Crystal  Symmetry  Case  Functional  Remark  Result
VAg2  Cmcm  -  hybrid DFT (HSE06)  not the ground state; doubtful: the cell isn't fully relaxed  net magnetic moment μ 1.0 Bohr magnetons per atom
MoNb₅  Cmmm  -  DFT (r2SCAN)  -  largest Mo–ligand distance in the first coordination shell 2.853 angstrom
Pb₅STe₄  R3m  -  hybrid DFT (HSE06)  -  formation enthalpy -0.3 eV per atom
Ga₆ZnMg  P4/mmm  -  PET-OMat-S (machine-learned potential)  -  lowest zone-centre optic mode frequency (negative when imaginary) 44.06 cm⁻¹
Sn₂Si₃C₃  Pm  -  v2-sregTM  -  calculated energy gap 0.0 eV
Ni5Ag  Cmmm  -  DFT (r2SCAN)  -  lowest zone-centre optic mode frequency (negative when imaginary) 134.5 cm⁻¹
Mo₂P₃  P6̄m2  +2.25% biaxial strain in the (0001) plane  hybrid DFT (HSE06)  -  calculated energy gap 0.0 eV
AlInHf₄  P6̄m2  -  MACE-MPA-0 (machine-learned potential)  -  second-order elastic constant C44 57.95 GPa; Poisson's ratio νH in the Hill approximation 0.302; longitudinal wave speed cL in a polycrystal 4.045 km/s; polycrystalline transverse sound velocity 2.156 km/s; Debye characteristic temperature from elastic data 260.9 K